compound	symmetry	system	method	³⁵Cl quadrupole coupling constant [MHz]	Voronoi spin population of the atom [electrons]
4H-silicon carbide	#186	N on the C site next to Cl on the C site, 4H polytype, charge +1, spin 1/2, on the hexagonal site of C and the hexagonal site of C, about C1 symmetry, nucleus: Cl with 3 Si at 2.21 to 2.43 Å, part of the defect, 2.43 Å from the atom with the most spin	PBEsol on HSE06 geometries	20.9	0.021